First-principles data

Within rev-vdW-DF2, the band of the Si-H stretch of SiH bonded to Ge and two Si (one mode per cell) at the reacting site before the step Br* + H* → HBr(g) (at two bonded surface atoms (Ge-Br and Ge-H)) on otherwise H-covered Si(110) (1.3 nm² cell) (remark: not checked against measurements) is found to have a surface-normal component of the infrared intensity per cell of 5.2 km/mol.
The band of the O-H stretch of hydrogen-bonded OH bonded to two Hf (2 modes per cell) at the reacting site before the step O-H* + Si2Cl6 → O-Si(SiCl3)Cl2* + HCl (SiCl3 = trichlorosilyl) on hydroxylated monoclinic HfO2(-111) slab carrying 2.3 bridging and 2.3 terminal OH groups per square nanometer (lateral cell size 1.3 nm²) was studied in GGA-PBEsol (remark: not checked against measurements), where its surface-normal component of the infrared intensity per cell equals 93 km/mol.
The band of the O-H stretch of hydrogen-bonded OH bonded to Si (3 modes per cell) at the reacting site before the step O-H* + HfCl4 → O-HfCl3* + HCl on α-quartz SiO2(10-10) slab with vicinal silanols at 7.6 per nm² (lateral cell size 1.3 nm²) was studied in GGA-PBEsol (remark: not checked against measurements), where its surface-normal component of the infrared intensity per cell equals 2.4 km/mol.
The band of the rock of SiH2 bonded to N and O (one mode per cell) at the reacting site before the step O-H* + O-SiH2(NEt2)* → (O)2SiH2* + HNEt2 (earlier: SiH2(NEt2)2 binds at O-H and loses NEt2 as HNEt2) on amorphous InGaZnO4 slab bearing 6.9 OH per square nanometer of surface (lateral cell size 1.2 nm²) was studied in GGA-PBEsol (remark: not checked against measurements; one small patch, and a learned potential made the glass; rough, from few k-points), where its per-cell infrared absorption intensity summed over x and y in the surface plane equals 19 km/mol.
Within r²SCAN+rVV10, the band of the bend of SiH bonded to two Cl and Ge (the lower in wavenumber of 2 such; one mode per cell) at the reacting site after the step SiH2Cl2(g) → SiHCl2* + H* (at the two atoms of one dimer (bare Ge and bare Ge)) on clean Ge(001)-2×1 (2.6 nm² cell) (remark: not checked against measurements; the product may have lower forms) is found to have a surface-normal component of the infrared intensity per cell of 77 km/mol.
Within GGA-PBEsol, the band of the rock of CH3 bonded to Al (mixed with the rock of CH3 bonded to Al and Mo; the higher in wavenumber of 2 such; one mode per cell) at the reacting site after the step AlHMe2 → AlMe2* + H* on bare Mo(110) (1.1 nm² cell) (remark: not checked against measurements; the product may have lower forms) is found to have a surface-normal component of the infrared intensity per cell of 14 km/mol.
Within GGA-PBEsol, the band of the bend of GeH bonded to Ge and two Si (mixed with the bend of GeH bonded to three Si; 2 modes per cell) at the reacting site before the step Si-H* + MoO2Cl2 → Si-MoO2Cl* + HCl on Si0.5Ge0.5(100)-(2×1), with one H on each dimer atom (1.2 nm² cell) (remark: not checked against measurements; one random arrangement of the alloy) is found to have a surface-normal component of the infrared intensity per cell of 0.1 km/mol.
The band of the scissor of SH2 bonded to Zn (3 modes per cell) at the reacting site before the step S-H* + SiMe3(NMe2) → S-SiMe3* + HNMe2 on sphalerite-type ZnS(110) with a 2:1 mix of molecular and dissociated (SH + H) H2S, totaling one molecule per surface Zn (lateral cell size 1.2 nm²) was studied in GGA-PBEsol (remark: not checked against measurements), where its surface-normal component of the infrared intensity per cell equals 4.6 km/mol.